Rh₀.₇₄₆Al₀.₂₅₄ (Fm3̄m), random-alloy phase
functional: r2SCAN
mean nearest-neighbour Al–Al distance: 2.85 Å
mean Al–Rh NN distance: 2.64 Å
mean nearest-neighbour Rh–Rh distance: 2.71 Å

YAl₀.₆₂₅Ti₀.₃₇₅O₃ (Pnma), random-alloy phase
functional: r2SCAN+U
mean Ti–O NN distance: 2.03 Å
mean Al–O NN distance: 1.93 Å

V₀.₀₆₂Cd₀.₉₃₈S (P6₃mc), random-alloy phase
functional: r2SCAN+rVV10
mean Cd–S NN distance: 2.53 Å
mean V–S NN distance: 2.41 Å

Cu₀.₆₃₃Ag₀.₃₆₇GaO₂ (R3̄m), random-alloy phase
functional: r2SCAN
mean Ag–O NN distance: 2.05 Å
mean Cu–O NN distance: 1.88 Å

CuB₀.₆₂₅Ga₀.₃₇₅Se₂ (I4̄2d), random-alloy phase
functional: r2SCAN
mean Ga–Se NN distance: 2.40 Å
mean B–Se NN distance: 2.11 Å

Pt₀.₇₄₆Pd₀.₂₅₄ (Fm3̄m), random-alloy phase
functional: r2SCAN
mean nearest-neighbour Pd–Pd distance: 2.77 Å
mean Pd–Pt NN distance: 2.78 Å
mean nearest-neighbour Pt–Pt distance: 2.78 Å

Sr₃V₁.₅Mn₀.₅O₇ (I4/mmm), random-alloy phase
functional: r2SCAN+U
mean V–O NN distance: 1.92 Å
mean Mn–O NN distance: 1.98 Å

Bi₀.₅Y₀.₅VO₄ (I4₁/amd), random-alloy phase
functional: r2SCAN
mean Y–O NN distance: 2.38 Å
mean Bi–O NN distance: 2.43 Å

ZnSnSbAs (I4̄2d), random-alloy phase
functional: r2SCAN+rVV10
mean Zn–Sb NN distance: 2.62 Å
mean Zn–As NN distance: 2.47 Å
mean Sn–Sb NN distance: 2.80 Å
mean Sn–As NN distance: 2.64 Å

V₀.₃₆₇Hg₀.₆₃₃Se (F4̄3m), random-alloy phase
functional: r2SCAN+rVV10
mean Hg–Se NN distance: 2.68 Å
mean V–Se NN distance: 2.49 Å

Al0.75Zr0.25B2 (P6/mmm), random alloy
functional: r2SCAN
mean Al–B NN distance: 2.43 Å
mean Zr–B NN distance: 2.49 Å

LuFe₀.₅Ni₀.₅O₃ (Pnma), random-alloy phase
functional: r2SCAN+U
mean Ni–O NN distance: 1.99 Å
mean Fe–O NN distance: 1.99 Å